DFT results

ZnTe(112̄0) surface (space group P6₄22), d_slab = 7.1 Å by PET-OMat-S (machine-learned potential) -> surface energy σ 0.25 J/m2 [observed: ZnTe (F-43m): surface energy 0.56 J/m² ((110) face, fracture energy, fracture experiments)]
Hf₂N(101̄0) surface (space group P3̄m1), d_slab = 8.3 Å by SevenNet-0 (machine-learned potential) -> surface energy σ 1.98 J/m2
ScPd₂Ga(112̄0) surface (space group P6₃/mmc), d_slab = 10.6 Å by DFT-PBEsol -> surface energy σ 1.53 J/m2
Ga5PAs2Sb2 (space group I-4m2), (100) surface, 6.2 Å film by optB88-vdW (remark: doubtful: it includes the strain energy of another functional's geometry) -> surface energy σ 0.66 J/m2
Co₄InO₈(001) surface (space group F4̄3m), d_slab = 4.1 Å by hybrid DFT (HSE06) (remark: doubtful: it includes the strain energy of another functional's geometry) -> surface energy σ 0.63 J/m2
ReO₃(101̄0) surface (space group P6/mmm), d_slab = 12.3 Å by OFR2 (remark: doubtful: it includes the strain energy of another functional's geometry) -> surface energy σ 1.05 J/m2
Cr2NbMoN4 (space group P3m1), (11-20) surface, 4.2 Å film by DFT-PBEsol -> surface energy σ 2.70 J/m2
CsRbPdSe₂(010) surface (space group Imm2), d_slab = 11.4 Å by TM (remark: doubtful: it includes the strain energy of another functional's geometry) -> surface energy σ 0.46 J/m2
CuGaSn (space group R-3m), (10-11) surface, 11.0 Å film by DFT (r2SCAN) -> surface energy σ 0.82 J/m2
Hf4Zr3Ti (space group Pmn21), (010) surface, 12.6 Å film by DFT (r2SCAN) -> surface energy σ 2.01 J/m2
MgHfAs₂(101̄0) surface (space group R3̄m), d_slab = 4.4 Å by DFT (r2SCAN) (remark: doubtful: it includes the strain energy of another functional's geometry) -> surface energy σ 1.00 J/m2
MgCN₂(101̄0) surface (space group R3̄m), d_slab = 7.5 Å by MACE-MPA-0 (machine-learned potential) -> surface energy σ 1.22 J/m2